Calculated properties

[rev-vdW-DF2] α-cristobalite SiO2(101) surface with 4.9 single silanol groups per nm², band of the antisymmetric Si-O stretch of O bonded to two Si (one mode per cell) at the reacting site after the step O-H* + Si(nPr)(OMe)3 → O-Si(nPr)(OMe)2* + MeOH, 1.6 nm² cell (remark: the product may have lower forms): mean bond length ⟨r⟩ of the stretching bonds = 1.629 Å
[DFT (PBEsol)] Si(110) slab with H atoms on the remaining surface sites, band of the Ge-H stretch of GeH bonded to Ge and two Si (one mode per cell) at the reacting site after the step Si2H6(g) → Si2H5* + H* (at two bonded surface atoms (bare Ge and bare Ge)), 1.3 nm² cell (remark: the product may have lower forms): mean bond length ⟨r⟩ of the stretching bonds = 1.550 Å